First-principles data

With HSE06 at r2SCAN's lattice, we obtain for the S(C)–Cᵢ pair in diamond (carbon) (C1-symmetric defect with net charge +2) a shortest C–C bond length at the defect of 1.302 Å.